fluorite-type GeO2 was studied in DFT-r2SCAN, where its theoretical band gap equals 0.00 eV. When GeO2 (amorphous) is measured, the optical gap is 5.6 eV (absorption edge, fused glass).
Within DFT-HSE06, Ag2S (space group Cmcm) (-1.5% biaxial strain in the (001) plane, other dimensions held) is found to have a theoretical band gap of 2.16 eV. Measurements on unstrained Ag2S (P21/c) find a band gap of 1.1 eV.